Simulation summary

HSE06 gives Si-doped t-HfO2 (P42/nmc) at 6.25% of cation sites, with dopants filling successive neighbouring cation planes perpendicular to the polar-phase b axis (fully relaxed Hf30Si2O64 supercell) (remark: not checked against measurements; the tetragonal cell is distorted, and is tetragonal only on average) an ε∞ (mean) of 4.31. HSE06 predicts that lithium ad-atom on a free-standing InSe sheet one layer thick (remark: depends on the cell's size; not checked against measurements) has a binding energy of the free neutral atom to the sheet (positive if bound) of 1.70 eV. r2SCAN predicts that an O atom (bonded to 1 In, 2 Ga and 1 Zn; 2.88 Å from the defect) at interstitial H (charge -1; as H on metal; nearest metals Zn at 1.6 Å, In at 2.1 Å, Ga at 2.3 Å, Ga at 2.9 Å and Ga at 3.0 Å) in non-crystalline InGaZnO4 formed by cooling at 270 kelvin per picosecond (remark: not checked against measurements; a learned potential made the glass; usually not the lowest form at this charge; without the cell's charged background, about 0.2 eV higher per unit of positive charge; with the core hole its sign may differ) has an initial-state O 1s core-level binding energy shift relative to the O average in the defect-free film of 0.53 eV and an initial-state oxygen 1s core-electron binding energy minus that of the same atom without the defect of -0.14 eV. PBEsol on rescaled r²SCAN geometries gives S trapped at a vacancy in Ir (Fm-3m) (S next to 8 Ir, including the vacancy's formation, S taken from H2S with release of H2) (remark: not checked against measurements) a solution energy E_sol excluding zero-point energy of 2.39 eV and an energy of dissolution (r2SCAN ZPVE included) of 2.30 eV. ωB97M-V//ωB97X-D3(BJ) gives the gas-phase ion-pair formation e⁻ + BF(OH) → B(OH)⁺ + F⁻ + e⁻ (remark: not checked against measurements) a thermochemical onset at 0 K of 11.34 eV. PBEsol predicts that N at the symmetric (11-23)[1-100] tilt GB in Ru (hcp) (1.21 solute atoms/nm²) (remark: the same calculation in r2SCAN missed its lab check) has a strongest-binding-site segregation energy, relative to the most stable site in bulk Ru (negative if bound) of -1.59 eV. rev-vdW-DF2 gives Mo(C6H6)2 on the bare molybdenum (110) surface (coverage 0.89 per nm², reacted: split into MoC12H11 (on Mo) and H (on Mo), 3 Mo-C and 2 C-H bonds opened and 1 Mo-H bond formed) (remark: the same calculation in r2SCAN+rVV10 missed its lab check; other products may be lower) a reactive adsorption energy E_ads vs. gas-phase adsorbate (more negative = stronger binding) of -3.75 eV. ωB97M-V/SMD//B3LYP-D4 predicts that hydrolytic cleavage of the germanium–silicon bond of the SiGe model compound GeH2(SiH3)-SiH3 by H2O in an aqueous medium (+3 explicit H2O, pure H2O, direct, no adduct) (remark: this method missed its lab check; ωB97M-V's barriers for Ge and SiGe are far above those from measured etch rates) has a Gibbs free energy barrier at 25 °C (largest rise from the reactants or any preceding minimum) of 194.4 kJ mol⁻¹ and a log10 of the Eyring rate constant per bond (s⁻¹) in pure water at 25 °C of -21.3. PBEsol gives diffusion of interstitial B in HfSiO4 (I4_1/amd, no. 141) (path: the lowest for long-range travel along one line, charge +3) (remark: not checked against measurements) a barrier height for migration of 0.56 eV, a pressure derivative of the migration barrier, dE_m/dP of 1.6 Å³, a slope of migration energy vs. tensile biaxial strain in the (001) plane of -49 meV/%, a smallest signed change in migration barrier per unit tensile strain over all orientations, uniaxial stress along [100] of -32 meV/% and a highest change in migration barrier per unit tensile strain over all orientations, uniaxial stress along [100] of -15 meV/%. BEEF-vdW on rev-vdW-DF2 geometries gives an ordered monolayer of the carboxylic acid C9H18O2 (R-COOH → RCOO* + H*, R = octyl, H* on a surface anion) on bare (-111)-oriented monoclinic HfO2 surface (remark: not checked against measurements; a small difference, which magnifies errors) a ΔE per added molecule (2.29 → 4.58 molecules/nm², ΔE < 0 favorable) of -1.6 eV. harmonic transition-state theory on r²SCAN+rVV10//rev-vdW-DF2 predicts that the surface reaction IrH(ads) + H(ads) → Ir(ads) + H2(ads) on Si-terminated IrSi(011) (b < a < c setting) (remark: the same calculation in rev-vdW-DF2 missed its lab check on barriers; a stray imaginary mode, so a lower structure may lie near; a lower minimum lies just before the saddle; no saddle was found on the path) has a lg(kf/s⁻¹) at 200 °C, site-normalised, unit coverages of 2.7, a lg(kf/s⁻¹) at 300 °C, site-normalised, unit coverages of 5.1 and a lg(kf/s⁻¹) at 400 °C, site-normalised, unit coverages of 6.9. r²SCAN+rVV10//rev-vdW-DF2 gives the conversion of the adsorbed acetylacetonate complex Al(acac)Cl to Al(acac)* and Cl* on CoAl(110) terminated by a mixed aluminum–cobalt layer (acac: acetylacetonate) (remark: the same calculation in rev-vdW-DF2 missed its lab check; the program warned about an electronic state; the slab's lower magnetic state isn't used) an ETS − EIS, with the adsorbed reactant as initial state of 0.47 eV. ωB97M-V//PBE0-D3(BJ) predicts that the gas-phase reaction Bi(NMe2)3 → BiH(NMe2)2 + MeN=CH2 (remark: not checked against measurements) has an enthalpy of reaction at 298 K of 95.8 kJ mol⁻¹, a ΔrG (298 K, 1 bar) of 43 kJ mol⁻¹, a ΔrG (500 K, 1 bar) of 6 kJ mol⁻¹ and a ΔrG (700 K, 1 bar) of -31 kJ mol⁻¹. PBEsol predicts that the band of the rock of GeH3 bonded to Si (mixed with the motion of the slab's own bonds; 2 modes per cell) at the reacting site after the step GeH4(g) → GeH3* + H* (at two neighbouring top atoms (bare Si and bare Si)) on Si(111) covered with hydrogen except at the reacting site (A_cell = 1.2 nm²) (remark: the product may have lower forms; less sure, as it couples to atoms that were held) has an intensity-weighted band center in the harmonic approximation of 452 1/cm. transition-state theory on r²SCAN+rVV10 (no better than guessing on published processes) predicts that the initial uptake of trimethylaluminium after the inhibitor acetic acid (100 Pa; a layer with a one-molecule gap in each cell wherever it stays) on bare ruthenium(0001) versus amorphous Al2O3, OH coverage 7.2 nm⁻² (P_prec = 10 Pa) (remark: this method missed its lab check on sticking probabilities; first steps on ideal surfaces, not a film's selectivity; one patch of a glass that a learned potential made; the slab has a lower form; this approach missed its lab check on selectivity; uptake on Al2O3 is rough; uptake on Ru(0001) is rough) has a log10[uptake rate on Ru(0001) / uptake rate on Al2O3] at 250 °C of 2.3 and a log10[uptake rate on Ru(0001) / uptake rate on Al2O3] at 350 °C of 2.2. HSE06 gives tetragonal TaNi3 (at the r2SCAN equilibrium geometry) an average carrier speed at the Fermi level of 6.85 ×10⁵ m/s. PBE0-D3(BJ)//ωB97X-D3(BJ) gives the gas-phase EI fragmentation SnH2Cl + e⁻ → [SnH2]⁺ (ion–neutral complex) + Cl + 2e⁻ (remark: not checked against measurements) a thermochemical onset at 0 K of 10.68 eV. vdW-DF2 gives AlMe2(OiPr) adsorbed on bare NiAl(110) (molecular adsorption, coverage 1.08 nm⁻²) (remark: the same calculation in r2SCAN+rVV10 missed its lab check; counts from the monomer, though the vapour can be largely dimers) an E_slab+ads − E_slab − E_ads,free of -1.36 eV. r²SCAN+rVV10 predicts that the reaction Si-N + HF → Si-F + H-N of one molecule with one Si-N bond in hydrogenated amorphous silicon carbonitride (a-SiCN:H, 21 at.% H, Si46N32C26H28 cell) (at one 1.79 Å bond picked as typical, with the attacked Si bonded to 3 N and 1 C, and the leaving N to 3 Si at angles of 116° and 120° to the bond, at the transition state) (remark: the glass is a bond-switching model; the attacked bond doesn't fully break; a higher saddle may lie on the way) has a Bader charge on the attacked Si atom of 2.99 e, a q_Bader(leaving N) of -2.13 e, a Bader charge of the fluorine from the molecule of -0.82 e and a net Bader charge on the transferring H of 0.56 e. PBE0-D3(BJ) predicts that the gas-phase reaction AlMe2(OMe) → AlHMe2 + HCHO (remark: not checked against measurements; the saddle lies below the separated products) has a Δ‡H at 298 K (one step) of 190.0 kJ mol⁻¹ and a STS − S_reactants at 298 K and 1 bar, single step of -13 J/(mol K). DD-RSH-CAM gives an interstitial Cr atom in ordered Ge0.25Si0.75 (P-4m2, no. 115) (atomically ordered alloy) (remark: a lower state may be missing; a less sure level; may be too deep; less sure for a partly filled d or f shell; this method missed its lab check) a charge-state transition level (1+/0) referenced to the VBM of 0.85 eV and a charge-state transition level (1+/0) under the CBM of 0.04 eV. r2SCAN gives GaN (wurtzite), Gd content 25% of cation sites (cell and ions relaxed to zero stress, single Ga36Gd12N48 SQS cell) (remark: the same calculation in r2SCAN+rVV10 missed its lab check) an ε∞,⊥ of 6.07 and an ε∞ parallel to c of 6.11. B2GP-PLYP-D3(BJ)//ωB97X-D3(BJ) predicts that electron-impact cracking of AlH2F gas to AlHF⁺ + H + 2e⁻ (remark: not checked against measurements) has a thermochemical onset at 0 K of 11.23 eV. ωB97M-V//ωB97X-D3(BJ) gives the O2CH⁻ + Rh(O2CH) fragmentation channel in DEA to gaseous Rh(O2CH)2 (remark: not checked against measurements) a thermochemical onset at 0 K of 0.45 eV. HSE06 on r²SCAN+rVV10 geometries predicts that Ce-substituted Pca2₁ HfO2, 6.25% of cation sites (zero stress, single Hf30Ce2O64 SQS, lowest-energy unconstrained switching path found, 32 f.u. reversed) (remark: not checked against measurements) has a polarisation switching barrier of 67.5 meV per formula unit. r²SCAN+rVV10 gives an SnS-type monolayer of SnS (at +4% strain along the zigzag axis with the other axis held, in a form with the polar displacement turned along the zigzag axis, on the polar form's lattice) (remark: not checked against measurements) a total energy with respect to the polar structure of 82.70 meV per 4-atom cell. HSE06 ΔSCF on r²SCAN+rVV10 geometries predicts that a C atom (in C4H10Ga; bonded to 2 H, C and Ga; one of 2 alike) of the adsorbed product of the step O-H* + GaEt3 → O-GaEt2* + C2H6 on hydroxylated α-Al2O3(0001), with 15.3 bridging OH per nm² (coverage 0.73 per nm²) (remark: not checked against measurements; the product may have lower forms) has a core-level C 1s binding-energy shift (relative to C bonded to 2 H, C and Ga in gaseous GaEt3) of -1.85 eV. r²SCAN+rVV10 predicts that HF adsorption on the bare tetragonal-phase SrTiO3(001) slab, SrO termination (coverage 0.83 per nm², reacted: split into F (on Sr) and H (on O), 1 F-H bond opened) (remark: the real surface's reconstruction is left out) has a nonlocal dispersion component of E_ads of -0.06 eV. r2SCAN predicts that ZrO2 in the polar orthorhombic Pca2_1 structure with Al replacing 6.25% of the cations and O vacancies on 1.56% (compensating) and 1.56% (uncompensated) of the O sites (0 GPa, Zr30Al2O62 quasirandom supercell, single configuration, single domain, 1-axis on the long axis, 3-axis on the polarization vector as defined from cubic fluorite) (remark: not checked against measurements) has an elastic tensor component C11 of 305 GPa, an elastic tensor component C22 of 371 GPa, an elastic tensor component C33 of 374 GPa, an elastic tensor component C23 of 126 GPa, an elastic tensor component C13 of 92 GPa and an elastic tensor component C12 of 120 GPa. ωB97M-V//ωB97X-D3(BJ) gives gaseous AlMe(SH) (name: methyl(sulfanyl)aluminium) an Al 3s AO contribution to the excess-electron MO (optimized anion) of 40 %, an Al 3p AO contribution to the excess-electron MO (optimized anion) of 31 %, a S 3p AO contribution to the excess-electron MO (optimized anion) of 9 %, a C 2p AO contribution to the excess-electron MO (optimized anion) of 8 %, a fraction of the relaxed anion's excess-electron orbital outside the occupied free-atom shells of 8 % and a r_rms of the extra electron's orbital in the relaxed anion of 2.2 angstrom. r2SCAN predicts that In on Sn's site in rutile SnO2 (P42/mnm) (in its lowest form at each charge) (remark: not checked against measurements) has a relaxation volume ΔV_rel of the -1 charge state, Fermi energy at the valence band edge of 4.8 Å³, a ΔV_rel (q = -1, EF = EC) of -3.8 Å³, a linear strain dependence of the formation energy under in-plane biaxial tension on (001), defect charge -1, Fermi level pinned at the valence band edge of -72 meV/% and a ∂E_form/∂ε for [100] uniaxial loading with free lateral relaxation, tensile strain positive, charge -1, Fermi energy at the VBM of -14 meV/%. RPBE on r²SCAN geometries predicts that Ag diffusing by the vacancy mechanism in CoSi2 (Fm-3m, no. 225) (replacing cobalt, with a cobalt-site vacancy as its partner) (remark: not checked against measurements) has a solute–vacancy binding energy (positive = attractive) of 0.04 eV.